Eu2 Pb1 [Pnma] was studied in r2SCAN meta-GGA, where its dNN(Eu–Pb) equals 3.26 Å. Within r2SCAN meta-GGA, Pt2 Ru1 Sc3 [P4/mmm] is found to have a heat of formation of -1.13 eV/atom.